First-principles data

Q: What does r2SCAN+rVV10 give for one adsorbed Cu atom at a B-type step (triangular microfacet) of Cu(111) with an alternating Cu–Ni step edge (remark: the added element's arrangement is assumed)?
A: The distance to the nearest Cu atom (at the step's foot) is 2.35 Å, the Bader charge (at the step's foot) is 0.00 e and the magnitude of its Hirshfeld spin moment (at the step's foot) is 0.00 μB.